Computed values

LDA predicts that P substituting for O in a sheet of sodium hydroxide (25% P) (remark: doubtful) has a workfunction of 4.8 eV.

vdW-DF-C09 gives Nb₂CN [No. 156] (remark: doubtful: it includes the strain energy of another functional's geometry) an enthalpy of formation of -0.5 eV atom⁻¹.